formula & space group & case & method & remark & result \\
\hline
Al2CuRh3 & P4/mmm & neutral Vac(Cu), 24-atom host supercell & HLE17 & - & density of states within about 0.4 eV of the Fermi level 0.507 states/eV per atom \\
L12 Cu3Pt & - & Fe(Pt), doped with 11.1% iron & r2SCAN & - & density of states within about 0.4 eV of the Fermi level 0.443 states/eV per atom; spin polarisation near the Fermi level -22.59 %; net spin moment of the cell 3.828 μB; largest spin moment on one atom 3.198 μB \\
TaRu5Al4 & P4/mmm & neutral Al-on-Ta antisite, 40-atom cell & r2SCAN & - & density of states within about 0.4 eV of the Fermi level 0.577 states/eV per atom \\
Mo3V8Ti & P3m1 & Nb(V) (site 1 of 4), 1 out of 24 & HSE06 & - & density of states within about 0.4 eV of the Fermi level 0.453 states/eV per atom \\
Ga2Ni4ZrLa & P-6m2 & - & HSE06 & - & density of states within about 0.4 eV of the Fermi level 0.523 states/eV per atom \\
In7Ag4Au & Amm2 & neutral Vac(In) (6-fold site), 24-atom host supercell & PBEsol & - & density of states within about 0.4 eV of the Fermi level 0.373 states/eV per atom \\
AgPd2Ca3 & P4/mmm & - & LDA & - & density of states within about 0.4 eV of the Fermi level 0.407 states/eV per atom \\
NaCl-type erbium monosulfide & - & - & r2SCAN+SOC & not the ground state & density of states within about 0.4 eV of the Fermi level 0.945 states/eV per atom; largest spin moment on one atom 2.398 μB; largest orbital moment on one atom, in size 1.800 μB \\
Ni3CrTe4 & P-43m & - & r2SCAN & - & density of states within about 0.4 eV of the Fermi level 0.666 states/eV per atom; spin polarisation near the Fermi level -6.88 %; largest spin moment on one atom 2.427 μB \\
AlGa4Cu3La2 & P-4m2 & neutral La(Ga) (site 1 of 3), 30-atom host supercell & HSE06 & - & density of states within about 0.4 eV of the Fermi level 0.343 states/eV per atom \\
Y3MoC3 & Cmcm & neutral Mo vacancy, 28-atom cell & r2SCAN+SOC & - & density of states within about 0.4 eV of the Fermi level 0.333 states/eV per atom \\
AlZn3Y4 & Pmmm & neutral Vac(Y) (next to 2 Al and 6 Zn), 32-atom host supercell & HSEsol & - & density of states within about 0.4 eV of the Fermi level 0.582 states/eV per atom \\
PdTi2N & R-3m & neutral Vac(Pd), 28-atom host supercell & rev-vdW-DF2 & doubtful: the average over energy may be far from the value at the Fermi level itself, and can even change the other way & density of states within about 0.4 eV of the Fermi level 0.723 states/eV per atom \\
Ga7CuBa2 & P4mm & neutral Ba(i), 30-atom host supercell & EV93 & - & density of states within about 0.4 eV of the Fermi level 0.335 states/eV per atom \\
Ga2Sc5Te & Fmmm & Si(Ga), 1 out of 8 & HSE06 & - & density of states within about 0.4 eV of the Fermi level 0.766 states/eV per atom \\
B1 cadmium(II) selenide & - & Fe(Cd), 1 out of 16 & PBEsol & - & density of states within about 0.4 eV of the Fermi level 0.292 states/eV per atom; spin polarisation near the Fermi level -28.53 %; net spin moment of the cell 4.665 μB; largest spin moment on one atom 3.453 μB \\
Hf8C5N3 & R-3m & neutral Vac(C) (site 1 of 3), 32-atom host supercell & r2SCAN & - & density of states within about 0.4 eV of the Fermi level 0.218 states/eV per atom \\
Hf4C2AsS & P-6m2 & - & PBEsol & - & density of states within about 0.4 eV of the Fermi level 0.352 states/eV per atom \\
FeMg2O4 & Fddd & - & MS1 & - & density of states within about 0.4 eV of the Fermi level 0.379 states/eV per atom; spin polarisation near the Fermi level 99.99 %; largest spin moment on one atom 3.440 μB \\
Cu2ZnSnSe2Te2 & Fmm2 & - & LDA & - & density of states within about 0.4 eV of the Fermi level 0.194 states/eV per atom \\
Sc10As3Se3 & P31m & - & HSE06 & - & density of states within about 0.4 eV of the Fermi level 0.522 states/eV per atom \\
Ga3Sc5 & C2/m & Al(Ga) (site 2 of 2), 1 out of 12 & HSE06 & - & density of states within about 0.4 eV of the Fermi level 0.543 states/eV per atom \\
CaMg6Zn6 & P6/mmm & - & PBEsol & - & density of states within about 0.4 eV of the Fermi level 0.319 states/eV per atom \\
AlRh5Mg2B2 & P4/mbm & N(B), 1 out of 8 & HSE06 & - & density of states within about 0.4 eV of the Fermi level 0.194 states/eV per atom \\